[ωB97M-V//ωB97X-D3(BJ)] gas-phase ligand-exchange reaction TiBr4 + Si2H6 → TiHBr3 + SiH3SiH2Br (remark: not checked against measurements): ΔH_rxn at 298 K = 76.5 kJ/mol, reaction free energy ΔG at 100 °C and 1 bar = 62.9 kJ/mol, reaction free energy ΔG at 200 °C and 1 bar = 59.0 kJ/mol, reaction free energy ΔG at 300 °C and 1 bar = 55.0 kJ/mol, reaction free energy ΔG at 400 °C and 1 bar = 51.0 kJ/mol
[r2SCAN-D4/SMD//B3LYP-D4 with no outer waters] aqueous conversion of [Co(CH2N5)2(H2O)4] (octahedral, quartet, ligand bound by 2 ring N) to [Co(CH2N5)2(H2O)3] (trigonal bipyramidal, quartet, ligand bound by 2 ring N), balanced by liquid water; ligand, in any protonation state: 5-aminotetrazolate (remark: not checked against measurements): ΔG°(25 °C) = 12.9 kJ/mol
[HSE06//r2SCAN+rVV10] β-Si3N4(0001) with 6.0 NH2 and 6.0 NH per nm², after replacing 2.0 NH2 per nm² by F, 1.50 nm² cell: E_VBM − E_vac for the upper half of the slab = -5.51 eV, E_CBM − E_vac for the slab's top half = -0.64 eV
[r2SCAN+rVV10//rev-vdW-DF2] reaction Ru(dmpd)2* → Ru(CH3C(CH)CHC(CH2)CH3)(dmpd)* + H* on Ru(0001), dmpd: 2,4-dimethylpentadienyl (remark: this method puts whole depositions too far uphill): energy of reaction with all species adsorbed separately = -3.64 eV